Calculated properties

Compound & Space group & Theory & Lowest optical-branch frequency at the BZ center (negative for an imaginary mode) [cm-1] \\
\hline
orthorhombic In$_{2}$AlSb$_{3}$ & Imm2 & PBEsol & 41.69 \\
C4H3Cl2NS & P21/c & HSE06+D3(BJ) & 19.97 \\